| compound | space group | method | remark | energy relative to the composition-weighted average of RuP2 and OsP2 in their Pnnm forms [meV/atom] |
|---|---|---|---|---|
| OsRu3P8 | C2/m | DFT-PBE | doubtful: it includes the strain energy of another functional's geometry | -1.089 |